Task: estimate the DFT (PBEsol) result for F substituting for O in an orthorhombic Hf0.5Zr0.5O2 stack between TiN(111) electrodes with 5.6 nm⁻² excess O (site coordinated to 3 Ti and 1 Zr, 1.3 Å from the electrode's surface plane at interface 2, 6.3×10¹³ cm⁻²) (remark: one site in one model; the oxide holds a little charge at the Fermi level; only its sign was checked against measurements).
Answer: change in the barrier to electrons at the gate electrode (positive when the effective work function goes up) -0.05 eV

Task: estimate the LAK result for NiPdAs [P-62m, #189] (r2SCAN lattice parameters and atomic positions).
Answer: specific Sharvin conductance, (0001) plane 0.629 ×10¹⁵ S/m², specific Sharvin conductance, (10-10) plane 0.535 ×10¹⁵ S/m², specific Sharvin conductance, (11-20) plane 0.554 ×10¹⁵ S/m² and specific Sharvin conductance, (10-11) plane 0.592 ×10¹⁵ S/m²

Task: estimate the harmonic transition-state theory on RPBE//rev-vdW-DF2 result for CH3CHCHC(CH3)O* → CH3CCHC(CH3)O* + H* on Mo(110).
Answer: log10 of the forward rate coefficient in s⁻¹ at 200 °C 10.8, log10 of the forward rate coefficient in s⁻¹ at 300 °C 11.3, log10 of the forward rate coefficient in s⁻¹ at 400 °C 11.6, log10 of the reverse reaction rate per site in s⁻¹ at unit coverages and 300 °C 3.9 and log₁₀ of the surface reaction probability per collision from the gas phase at 300 °C 0.0

Q: What does rev-vdW-DF2 with spin-orbit coupling give for a 5-layer stack of WS2 in AbA CaC AcA CaC AcA stacking (atomic planes listed from the bottom, A/B/C for anions and a/b/c for cations) (remark: not checked against measurements)?
A: The zone-center VBM energy with the top-side vacuum level set to zero is -5.361 eV, the wavefunction weight on layer 1 from the bottom at the valence band edge Ev is 9 %, the wavefunction weight on layer 2 from the bottom at the valence band edge Ev is 30 %, the wavefunction weight on layer 3 from the bottom at the valence band edge Ev is 35 %, the wavefunction weight on layer 4 from the bottom at the valence band edge Ev is 22 % and the wavefunction weight on layer 5 from the bottom at the valence band edge Ev is 4 %.

Task: estimate the B2GP-PLYP-D3(BJ)//ωB97X-D3(BJ) result for electron-attachment-induced SH loss from gas-phase V(SH)2 giving V(SH)⁻ (remark: not checked against measurements).
Answer: thermochemical threshold at 0 K 2.47 eV

Task: estimate the ωB97M-V//ωB97X-D3(BJ) result for the gas-phase dissociative electron attachment e⁻ + ZnMe(NMe2) → Zn(NMe2)⁻ + CH3 (remark: not checked against measurements).
Answer: thermochemical threshold at 0 K 1.85 eV

Task: estimate the ωB97M-V without VV10//ωB97X-D3(BJ) result for gaseous AlMe2(NEtMe) (name: (ethylmethylamido)dimethylaluminium) (remark: not checked against measurements).
Answer: isotropic static electronic polarizability 14.8 Å3

Task: estimate the HSE06 on r2SCAN geometries result for an extra magnesium atom in compacted amorphous SiO2 (charge state q = +1, electron chemical potential at midgap, average over the cells' most stable sites) (remark: not checked against measurements; the glass is a bond-switching model; charge or spin leaves the guest in some cells).
Answer: solution energy with a gas-phase Mg atom as reference -0.95 eV

Task: estimate the optB88-vdW on rev-vdW-DF2 geometries result for an ordered monolayer of the phosphonic acid C11H25O4P (R-PO(OH)2 → RPO3H* + H*, R = 11-hydroxyundecyl, H* on a surface anion) on clean monoclinic WO3(001) (remark: not checked against measurements; a small difference, which magnifies errors; at one density or more, protons moved, so the layer isn't quite the equation's product).
Answer: incremental reaction energy per added molecule (1.84 → 3.69 nm⁻², negative if exothermic) -3.4 eV

Task: estimate the DD-RSH-CAM result for a Cr_In center in In3AlAs4 [P-43m, #215] (alloy with an ordered atomic arrangement) (remark: this method missed its lab check).
Answer: most positive thermodynamically stable charge state 0.00 e and lowest value of q among the stable charge states -1 e

Task: estimate the RPBE on r2SCAN+rVV10 geometries result for one Na atom on free-standing monolayer 1H-MoS2 with one S vacancy in the top face, under 2% biaxial tensile strain (remark: not checked against measurements).
Answer: top-to-bottom penetration barrier (Eb) from the as-landed adsorbed state 6.38 eV and activation energy for passing through the sheet from below, starting from the landing site 6.09 eV

Q: What does r2SCAN+rVV10 give for a free-standing (001) film of 2 cation layers cut from polar orthorhombic (Pca21) HfO2 (polar axis c, 1×2 cell, with 1 × (O²⁻ added on the positive face and O²⁻ taken off on the negative face) per 52 Å² cell, faces named by its polarization as cut) (remark: not checked against measurements)?
A: The energy of the parent bulk crystal relative to the bulk monoclinic (P21/c) phase is 44.8 meV per cation.

Q: What does optB88-vdW//r2SCAN+rVV10 give for the reaction [C2H5O]* + Mo(PhEt)2 → [C2H5O]Mo(PhEt)* + PhEt (Mo(PhEt)2 = bis(ethylbenzene)molybdenum) at a full inhibitor layer of ethanol (bound by EtOH → C2H5O* + ½ H2; 6.7 per nm²), less one molecule per cell, on clean TiN(100) (in-plane cell area 1.78 nm²) (remark: not checked against measurements; an unconfirmed saddle)?
A: The transition-state energy relative to the separated reactants is 1.46 eV and the surface reaction barrier starting from the adsorbed state is 2.54 eV.

Q: What does TASK give for V_Ge near the fully strained Si0.75Ge0.25/Si(001) heterointerface (d_int = 7.6 Å in Si0.75Ge0.25 (interface #1), 1NN shell: 2 Ge, 2 Si) (remark: one site in one model; the same calculation in HSE06 missed its lab check)?
A: The Et − Ev (0/-1), Si0.75Ge0.25 is 0.34 eV.

Q: What does RPBE//rev-vdW-DF2 give for CH2CHCCH adsorbed on the Rh(211) surface (remark: the same calculation in rev-vdW-DF2 missed its lab check)?
A: The binding energy to the surface (negative if bound) is -2.46 eV and the formation energy relative to CH4(g) and H2(g) is 4.66 eV.

Task: estimate the PBE0-D3(BJ) result for the gas-phase reaction SrF2 → SrF + F (remark: not checked against measurements).
Answer: BDE_298 555.2 kJ mol⁻¹ and entropy of reaction, ΔS_rxn (T = 298 K, P = 1 bar) 113 J/(mol K)

Q: What does rev-vdW-DF2 give for the reaction Sc(Me-amd)* + H* → Sc* + HMe-amd* on Sc/Si-terminated ScSi(010) (axes c < a < b) (HMe-amd: N,N'-dimethylacetamidine, Me-amd: N,N'-dimethylacetamidinate) (remark: this method missed its lab check; the program warned about an electronic state)?
A: The activation energy Ea (reference: reactants adsorbed separately) is 2.68 eV.

Task: estimate the r2SCAN+rVV10 result for a top Zr atom (originally bonded to 6 O) carrying 1 dmae (the surface has 1 H on its O atoms; dmae = 2-dimethylaminoethoxide) on clean m-ZrO2(-111) (1.33 nm² slab cell).
Answer: q_Bader(Zr) 2.69 e, sum of the Bader charges of the ligands -0.63 e, displacement of the Zr atom away from the surface 0.13 angstrom, length of the shortest bond between Zr and a surface atom 2.14 angstrom and number of remaining Zr–surface bonds 6

Task: estimate the B3LYP-D4/C-PCM result for the third intermediate in the aqueous cleavage of the Si-N bond of Si(NH2)3-NH2 (a cluster model of silicon nitride) by HF with acetic acid (3 further explicit waters, etchant at 1 mol/L, its parts already together, associative path; at this point: adduct).
Answer: Si–N_LG distance (LG: leaving group) 1.971 angstrom

Q: What does ωB97M-V//ωB97X-D3(BJ) give for gaseous Rh(C5Me5) (name: (pentamethylcyclopentadienyl)rhodium)?
A: The E(cation, optimized) − E(cation, neutral geometry) is -0.23 eV and the ΔE for anion relaxation from the neutral equilibrium structure is -0.03 eV.

Task: estimate the ωB97M-V//ωB97X-D3(BJ) result for gaseous CuF(dmap) (name: (1-dimethylamino-2-propoxo)fluorocopper).
Answer: ΔE for anion relaxation from the neutral equilibrium structure -0.58 eV

Task: estimate the DFT (PBEsol) result for a vacancy on the Os sublattice at the Al-terminated (111) surface of CsCl-type OsAl (bulk-terminated, minimum-surface-energy termination) (remark: the same calculation in r2SCAN missed its lab check on pure metals' adatoms; may depend on the cell's size; this ideal face wouldn't be stable in equilibrium).
Answer: saddle-point energy for migration relative to the initial site 2.38 eV

Q: What does HISS give for nitrogen substituting for oxygen in amorphous indium gallium zinc oxide (In:Ga:Zn = 1:3:2) (O site, original bond lengths 1.89 Å (Ga) and 1.99, 1.99, 2.00 Å (Zn)) (remark: a learned potential made the glass; not checked against measurements, and a related check on crystals missed; one site in one model)?
A: The transition level ε(1−/1+) measured down from the CBM is 1.34 eV and the transition level ε(1−/1+) measured from the VBM is 2.34 eV.

Q: What does ωB97X-D3(BJ) give for the gas-phase reaction MoO2Br2 + Si(NH2)(OSiH3)3 → MoO(NHSi(OSiH3)3)(OH)Br2 (second reactant: a molecular model of an amino group on oxide; surface modeled: silicon oxynitride) (remark: the new group bends back onto the metal, which a surface may not allow)?
A: The 298 K reaction entropy at 1 bar is -223.2 J/(mol K) and the ΣZPE(products) − ΣZPE(reactants) is 5.2 kJ mol⁻¹.

Q: What does ωB97M-V//PBE0-D3(BJ) give for the gas-phase reaction CH3C(CH2)NC(CH3)NCCH2 → CH3C(CH2)NCCH3 + CH2CN (remark: not checked against measurements)?
A: The ΔH_298K of reaction is 241.4 kJ mol⁻¹.

Task: estimate the r2SCAN+rVV10//rev-vdW-DF2 result for the reaction cyclo[CCH(O)CH2CH2CCHCH2CH2]* + O* → cyclo[CCH(O)CH2CH2CCHCH2CH]* + OH* on Ru(0001) (remark: not checked against measurements).
Answer: ΔE_rxn (species adsorbed separately) 0.52 eV

Q: What does PBEsol + Boltzmann transport with a constant mean free path give for NaBa2O [Cmme] (r2SCAN structure, axes a < c < b) (remark: the same calculation in r2SCAN missed its lab check; without dispersion, so weakly bound layers or chains may lie too far apart)?
A: The Hall carrier density at 295 K from the absolute value of the average Hall coefficient is 2.45 ×10²² cm⁻³ and the carrier Hall mobility normalised to a mean free path of 1 nm at 295 K is 0.639 cm2/V·s.

Q: What does DFT-LDA give for perovskite SrTiO3 with 4 Ba for Sr in 8 formula units (one quasi-random cell, (001) film at +1% biaxial strain, space group Ama2, pseudocubic axes a ≤ b) (remark: the same calculation in r2SCAN+rVV10 missed its lab check; for one orientation of the dopants; the cell is polar, so this may be a frozen ferroelectric's response; r2SCAN+rVV10 missed a lab check of how strain shifts anatase's soft mode; omits the quantum motion that keeps real SrTiO3 non-polar)?
A: The frequency of the soft mode polarized along a is 142 cm⁻¹, the b-axis soft-mode frequency is 142 cm⁻¹, the soft phonon frequency for polarization along c is 93 cm⁻¹, the fractional soft-mode contribution to ε_ion along a is 0.26, the relative contribution of the soft mode to the lattice dielectric constant along b is 0.26 and the soft-mode share of the c-axis lattice permittivity is 0.45.

Q: What does PBEsol on r2SCAN+rVV10 geometries give for a (110) superlattice of rock-salt MgO and BeO (2 and 2 cation planes in turn, stress-free, space group P1, pseudocubic axes a ≤ b) (remark: this method missed its lab check; the rock-salt cell is probably only metastable)?
A: The ion-clamped dielectric constant in the a direction is 3.12, the optical dielectric constant along the b axis is 3.11 and the ε∞ along c is 3.11.

Q: What does RPBE//rev-vdW-DF2 give for the elementary step Ta(NH2)(HF)F4(ad) → Ta(NH2)F4(ad) + HF(ad) on ε-TaN(10-11) terminated by N atoms (remark: the barrier may be far too high, as the path may not begin at the reactant's lowest pose; no saddle, as the path falls straight to the products; a reactant or product has no intact minimum)?
A: The energy barrier of the proposed pathway from the adsorbed reactant is 0.77 eV.

Task: estimate the HSE06 on r2SCAN geometries result for a Ga atom (bonded to 4 O at 1.84 to 1.90 Å) (the higher in coupling of 2 such) in amorphous mixed oxide of indium, gallium and zinc in the atomic proportions 4:2:3 (defect-free, melt-quenched sample 1) (remark: such values missed their lab check; a learned potential made the glass).
Answer: ⁷¹Ga quadrupole coupling constant (C_Q) -13.6 MHz

Q: What does CCSD(T)//ωB97X-D3(BJ) give for the Nb–O bond in gas-phase NbO (remark: not checked against measurements; some of this molecule's thresholds have a large triples correction)?
A: The energy required to break the bond at T = 0 K is 7.75 eV.